Simulation summary

beta-NaFeO2-type magnesium silicon nitride (+2% (010) biaxial strain, out-of-plane dimension fixed) was studied in GGA-PBEsol, where its electron band mass equals 0.34 m0.